Simulation summary

[harmonic transition-state theory on RPBE//rev-vdW-DF2] reaction Rh(acac)(cod)* → Rh(cyclo[CH2CH2CHCHCH2CHCHCH])(acac)* + H* on Rh(111) precovered with 5.1 O per nm², 1.57 nm² cell, acac: acetylacetonate, cod: 1,5-cyclooctadiene (remark: any barrier to entering the layer is left out; may be too fast, as any rise to the separated fragments isn't counted): log10(sr) at 300 °C, with sr the reactive sticking coefficient without blocking by the layer = -32.2
[harmonic transition-state theory on RPBE//rev-vdW-DF2] the reaction HCOOH* → HCO* + OH* on Ru(0001) precovered with 1.3 dmbd per nm², 1.59 nm² cell, dmbd: 2,3-dimethylbutadiene (remark: any barrier to entering the layer is left out): log10(sr) at 300 °C, with sr the reactive sticking coefficient without blocking by the layer = -8.1
[harmonic transition-state theory on RPBE//rev-vdW-DF2] dissociation of adsorbed Mo((CH₃)₃CN)2(N(CH₃)₂)2 into Mo((CH₃)₃CN)(N(CH₃)₂)2 and (CH₃)₃CN, both adsorbed, on molybdenum (110) precovered by 14.3 Zn atoms per square nanometre, in-plane cell area 1.75 nm² (remark: may be too fast, as any rise to the separated fragments isn't counted): log10 of the fraction of gas-phase collisions with the surface that lead to reaction at 300 °C = -47.5